Simulation summary

We ran PBE+D3(BJ) on substitutional Zn on the Al site (site 3 of 3) in ordered In$_{0.5}$Al$_{0.5}$Se [Cm, No. 8] (16.7% Zn substitution) and found that its a is 11.85 Å, its length of lattice vector b is 3.901 Å, its c-axis lattice parameter is 12.43 Å, its avg. dopant–NN distance (4 neighbors) is 2.701 Å and its per-atom volume change ΔV/V$_{0}$ is -5.890 %.

When GeBiTe$_{2}$ [R$\bar{3}$m, No. 166] is calculated with DFT (PBEsol), the a is 4.139 Å, the c-axis lattice parameter is 23.03 Å, the density is 7.827 g/cc, the nearest-neighbor distance averaged over all atoms is 3.006 Å and the closest atom–atom distance is 2.944 Å.